{"formula": "intermetallic La2Ir2Al", "sg": "Immm", "xc": "r2SCAN", "La 5d projected DOS at the Fermi level (states/eV per La atom)": 0.60, "La 4f projected DOS at the Fermi level (states/eV per La atom)": 0.081, "Ir 5d projected DOS at the Fermi level (states/eV per Ir atom)": 0.36, "Al 3p projected DOS at the Fermi level (states/eV per Al atom)": 0.57}
{"formula": "YAg4Si2", "sg": "Cmmm", "xc": "r2SCAN", "Y 4d projected DOS at the Fermi level (states/eV per Y atom)": 0.49, "Ag 4d projected DOS at the Fermi level (states/eV per Ag atom)": 0.055, "Si 3p projected DOS at the Fermi level (states/eV per Si atom)": 0.32}
{"formula": "intermetallic ZrFe4Ga", "sg": "F-43m", "xc": "r2SCAN", "Zr 4d projected DOS at the Fermi level (states/eV per Zr atom)": 0.73, "Fe 3d projected DOS at the Fermi level (states/eV per Fe atom)": 0.92, "Ga 4s projected DOS at the Fermi level (states/eV per Ga atom)": 0.024, "Ga 4p projected DOS at the Fermi level (states/eV per Ga atom)": 0.37}
{"formula": "Pd5GeAs", "sg": "P4/mmm", "xc": "r2SCAN", "Pd 4d projected DOS at the Fermi level (states/eV per Pd atom)": 0.31, "Ge 4s projected DOS at the Fermi level (states/eV per Ge atom)": 0.051, "Ge 4p projected DOS at the Fermi level (states/eV per Ge atom)": 0.61, "As 4s projected DOS at the Fermi level (states/eV per As atom)": 0.12, "As 4p projected DOS at the Fermi level (states/eV per As atom)": 0.30}
{"formula": "Fe2Co2Ni2GaAl", "sg": "P-4m2", "xc": "r2SCAN", "Fe 3d projected DOS at the Fermi level (states/eV per Fe atom)": 0.59, "Co 3d projected DOS at the Fermi level (states/eV per Co atom)": 0.16, "Ni 3d projected DOS at the Fermi level (states/eV per Ni atom)": 0.62, "Ga 4s projected DOS at the Fermi level (states/eV per Ga atom)": 0.041, "Ga 4p projected DOS at the Fermi level (states/eV per Ga atom)": 0.24, "Al 3p projected DOS at the Fermi level (states/eV per Al atom)": 0.25}
{"formula": "Au3Bi2Sb2 (gold bismuth antimonide)", "sg": "C2/m", "xc": "r2SCAN+rVV10", "Au 5d projected DOS at the Fermi level (states/eV per Au atom)": 0.10, "Bi 6s projected DOS at the Fermi level (states/eV per Bi atom)": 0.019, "Bi 6p projected DOS at the Fermi level (states/eV per Bi atom)": 0.54, "Sb 5s projected DOS at the Fermi level (states/eV per Sb atom)": 0.066, "Sb 5p projected DOS at the Fermi level (states/eV per Sb atom)": 0.41}
{"formula": "SmFeSb3 (samarium iron antimonide)", "sg": "Pbcm", "xc": "r2SCAN", "Sm 5d projected DOS at the Fermi level (states/eV per Sm atom)": 0.23, "Fe 3d projected DOS at the Fermi level (states/eV per Fe atom)": 0.78, "Sb 5s projected DOS at the Fermi level (states/eV per Sb atom)": 0.029, "Sb 5p projected DOS at the Fermi level (states/eV per Sb atom)": 0.24}
{"formula": "Fe6Ni5Pt", "sg": "Cmmm", "xc": "r2SCAN", "Fe 3d projected DOS at the Fermi level (states/eV per Fe atom)": 0.64, "Ni 3d projected DOS at the Fermi level (states/eV per Ni atom)": 0.39, "Pt 5d projected DOS at the Fermi level (states/eV per Pt atom)": 0.22}
{"formula": "Ti3PdN (titanium palladium nitride)", "sg": "Cmcm", "xc": "r2SCAN", "Ti 3d projected DOS at the Fermi level (states/eV per Ti atom)": 0.92, "Pd 4d projected DOS at the Fermi level (states/eV per Pd atom)": 0.30, "N 2p projected DOS at the Fermi level (states/eV per N atom)": 0.058}
{"formula": "Y5Ir3", "sg": "P63/mcm", "xc": "r2SCAN", "Y 4d projected DOS at the Fermi level (states/eV per Y atom)": 0.65, "Ir 5d projected DOS at the Fermi level (states/eV per Ir atom)": 0.20}
{"formula": "intermetallic NbV4Mn5", "sg": "P4/mmm", "xc": "r2SCAN", "Nb 4d projected DOS at the Fermi level (states/eV per Nb atom)": 0.35, "V 3d projected DOS at the Fermi level (states/eV per V atom)": 0.58, "Mn 3d projected DOS at the Fermi level (states/eV per Mn atom)": 0.28}
{"formula": "intermetallic Zr2Zn3Al", "sg": "Pmm2", "xc": "r2SCAN", "Zr 4d projected DOS at the Fermi level (states/eV per Zr atom)": 1.05, "Zn 3d projected DOS at the Fermi level (states/eV per Zn atom)": 0.018, "Al 3p projected DOS at the Fermi level (states/eV per Al atom)": 0.16}
{"formula": "intermetallic Nb2AuAl", "sg": "P4/mmm", "xc": "r2SCAN", "Nb 4d projected DOS at the Fermi level (states/eV per Nb atom)": 0.92, "Au 5d projected DOS at the Fermi level (states/eV per Au atom)": 0.17, "Al 3p projected DOS at the Fermi level (states/eV per Al atom)": 0.20}
{"formula": "YbAl3CmO7", "sg": "Cmm2", "xc": "r2SCAN", "Yb 5d projected DOS at the Fermi level (states/eV per Yb atom)": 0.009, "Yb 4f projected DOS at the Fermi level (states/eV per Yb atom)": 3.08, "Al 3p projected DOS at the Fermi level (states/eV per Al atom)": 0.002, "curium 6d projected DOS at the Fermi energy per eV per curium atom": 0.009, "curium 5f projected DOS at the Fermi energy per eV per curium atom": 0.025, "O 2p projected DOS at the Fermi level (states/eV per O atom)": 0.003}
{"formula": "Mn2CoSb (manganese cobalt antimonide)", "sg": "Imm2", "xc": "r2SCAN", "Mn 3d projected DOS at the Fermi level (states/eV per Mn atom)": 0.47, "Co 3d projected DOS at the Fermi level (states/eV per Co atom)": 0.74, "Sb 5s projected DOS at the Fermi level (states/eV per Sb atom)": 0.081, "Sb 5p projected DOS at the Fermi level (states/eV per Sb atom)": 0.14}
{"formula": "Ba3CuSi2", "sg": "Pnma", "xc": "r2SCAN", "Ba 5d projected DOS at the Fermi level (states/eV per Ba atom)": 0.35, "Cu 3d projected DOS at the Fermi level (states/eV per Cu atom)": 0.22, "Si 3p projected DOS at the Fermi level (states/eV per Si atom)": 0.97}